Simulation summary

Zr0.4Bi0.34Te0.26O1.83 glass | r2SCAN with HSE06's shift (remark: a learned potential made the glass) | theoretical Tauc gap 3.75 eV | refractive index at 633 nm 2.189
Se0.61Sb0.39 glass | r2SCAN with HSE06's shift (remark: a learned potential made the glass; this method failed a lab check: Tauc gap, between like materials) | theoretical Tauc gap 1.38 eV
Nb0.43Zr0.41Al0.09Ta0.07O2.21 glass | r2SCAN+rVV10 (remark: a learned potential made the glass) | density 5.151 g/cm³ | Young's modulus 110 GPa | mean coordination of the cations 5.97 | mean bond length 2.034 Å | formation energy -3.20 eV/atom
amorphous Hf81Al13Si6 oxynitride with 35% N | r2SCAN (remark: a learned potential made the glass) | static dielectric constant 21.6
amorphous In50Zn35Ga15 oxide | r2SCAN (remark: a learned potential made the glass) | static dielectric constant 14.4
Te0.57Sb0.43 glass | r2SCAN with HSE06's shift (remark: a learned potential made the glass; this method failed a lab check: Tauc gap, between like materials) | theoretical Tauc gap 0.680 eV
Se0.66Ge0.34 glass | r2SCAN (remark: a learned potential made the glass) | static dielectric constant 8.95
silicon boron oxynitride glass (B/(Si+B) = 0.2, N/(N+O) = 0.6) | r2SCAN+rVV10 (remark: a learned potential made the glass) | density 2.672 g/cm³ | Young's modulus 163 GPa | mean coordination of the cations 3.80 | mean bond length 1.660 Å | formation energy -1.67 eV/atom
Te0.72In0.2Ge0.08 glass | r2SCAN+rVV10 (remark: a learned potential made the glass) | density 5.641 g/cm³ | Young's modulus 22.0 GPa | mean coordination 2.90 | mean bond length 2.816 Å | formation energy -0.116 eV/atom
Zn0.29Sn0.28Zr0.22Al0.21O1.6 glass | r2SCAN (remark: a learned potential made the glass) | static dielectric constant 14.3
Hf0.62Zr0.11Te0.27O2 glass | r2SCAN with HSE06's shift (remark: a learned potential made the glass) | theoretical Tauc gap 4.07 eV | refractive index at 633 nm 2.101
Si0.82B0.18O1.91 glass | r2SCAN with HSE06's shift (remark: a learned potential made the glass) | theoretical Tauc gap 8.46 eV | refractive index at 633 nm 1.467